Crystal & Symmetry & Method & Compression modulus [GPa] \\
\hline
C8H8N4O2S & Cc & r2SCAN+rVV10 & 11 \\
Pt2HfAl & P6_3/mmc & DFT (r2SCAN) & 200 \\
Mg4Pd2Ag & R-3m & DFT (r2SCAN) & 73 \\
C18H20CoN4O6 & P-1 & r2SCAN+rVV10 & 24 \\
Ca3Mg2Cu2As4 & P-3m1 & DFT (r2SCAN) & 63 \\
YNi4Sn & F-43m & DFT (r2SCAN) & 149 \\
CsPt2S3 & R-3m & r2SCAN+rVV10 & 39 \\
ZrMn3Rh4 & Im-3m & DFT (r2SCAN) & 179 \\
Mg4Ag2Al & R-3m & DFT (r2SCAN) & 54 \\
TiTa2AlC2 & P6_3/mmc & DFT (r2SCAN) & 216 \\
Sr2CaBiP & P4/mmm & r2SCAN+rVV10 & 36 \\
LaRh2In & P4/mmm & DFT (r2SCAN) & 120 \\
Mg3(PO4)2·8H2O & C2/c & r2SCAN+rVV10 & 54 \\
CoNi2Ga6 & P-3m1 & DFT (r2SCAN) & 122 \\
La2ScPd4Ga3 & P-4m2 & DFT (r2SCAN) & 98 \\
Y7Ni2Se2 & Imm2 & DFT (r2SCAN) & 64 \\
LaAgIn & P-62m & DFT (r2SCAN) & 64 \\
Nb2IrAu & P4/mmm & DFT (r2SCAN) & 223 \\
La3Ir2PtSn3 & P-62m & DFT (r2SCAN) & 109 \\
ScHfCo2Al4 & Amm2 & DFT (r2SCAN) & 131 \\
MgSb2O2(PO4)2 & P1 & DFT (r2SCAN) & 54 \\
TaGa2Al & I-4m2 & DFT (r2SCAN) & 146 \\
Y3CuGe3 & C2/m & DFT (r2SCAN) & 88 \\
C11H16ClNO2 & P-1 & r2SCAN+rVV10 & 15 \\